Formula, Symmetry, Case, Functional, Remark, Result
Hf2Si3As, Cmcm, -, r2SCAN meta-GGA, -, mass density 8.43 g/cc; decomposition energy (negative if stable) 5 meV atom⁻¹; E_coh 5.60 eV atom⁻¹; electronic density of states at the Fermi level N(EF) 0.20 per eV per atom
Ba8Mo8O33, P1, -, HSE06 hybrid DFT, -, computed band gap Eg 4.9 eV
GdSiSe3, P2_1/c, -, HSE06 hybrid DFT, -, computed lowest direct bandgap 2.86 eV
HfSr2O4, P4_2/ncm, -, PBE0, -, computed lowest direct bandgap 6.23 eV; mass density 6.51 g/cc; decomposition energy (negative if stable) 8 meV atom⁻¹
Zr2InN2, P4/nmm, -, HSEsol, -, magnetization M 0.0 μ_B/atom
Fe7Cu2, Fmmm, (001) surface, r2SCAN meta-GGA, -, work function Φ 4.4 eV
ThAgCsTe3, Cmcm, -, r2SCAN meta-GGA, -, formation energy per atom -1.2 eV atom⁻¹
ScCsTeSe, P-3m1, -, r²SCANh, -, formation energy per atom -1.7 eV atom⁻¹
Mo2Nb7O9, P4/mmm, -, r2SCAN meta-GGA, -, formation energy per atom -2.0 eV atom⁻¹
Ti3Mg2O8, P6_3mc, -, HSE06 hybrid DFT, -, formation energy per atom -3.1 eV atom⁻¹
Cs2LiMgAsTe, P21/m, -, r²SCAN+rVV10, -, magnetization M 0.0 μ_B/atom
cubic Laves phase Co2Hf(100) surface, -, -, r2SCAN meta-GGA, -, surface formation energy 2.6 J/m2
Ta12C11Sb, P-3m1, -, r2SCAN meta-GGA, -, formation energy per atom -0.6 eV atom⁻¹
Sc31BaS32, Pm, -, r2SCAN meta-GGA, -, atomic volume 19 A^3/atom
Ca4MgSn3, I4/mcm, (411) surface, r2SCAN meta-GGA, -, surface formation energy 0.8 J/m2
PrNaTe2(100) surface, Fd-3m, -, band alignment in G0W0 (on r²SCAN's bands), 4f levels left out, IP (G0W0) 5.85 eV; one-shot GW electron affinity at the most stable facet 3.58 eV
InYTe2, R-3m, -, HSE06 hybrid DFT, -, computed lowest direct bandgap 1.24 eV
K2NiF4-type C2S, -, -, DD-r²SCANH, -, computed band gap Eg 7.6 eV
TiLi2Cl6, R-3, -, r²SCAN+rVV10, -, K0 20 GPa
Au3Lu3Sb4, I-43d, point defect H_i, DFT (PBEsol), -, interstitial hydrogen binding energy -1.15 eV; ΔV_rel(H_i) 6.1 Å3; H-induced change in net cell magnetic moment (one atom added) 0.00 Bohr magnetons
BeZn3Se4, P-43m, -, r²SCAN+rVV10, -, magnetization M 0.0 μ_B/atom
VRb3Se4, Pnma, -, r²SCAN+rVV10, -, elastic shear modulus 8 GPa; modulus of elasticity in tension 22 GPa
InGeF7, P-1, -, r2SCAN meta-GGA, -, formation energy per atom -2.7 eV atom⁻¹
Na2HgGeO4, Pc, -, r2SCAN meta-GGA, -, K0 68 GPa